Simulation summary

Crystal	Space group	Method	Formation energy [eV per atom]
NaIrSe2	#166	r²SCAN+rVV10	-0.70